Within r²SCAN, orthorhombic cesium magnesium phosphate (Pnma) is found to have a magnetic moment per atom of 0.00 μ_B/atom.

pseudowollastonite-type strontium metasilicate was studied in PBE0, where its magnetic moment per atom equals 0.00 μ_B/atom.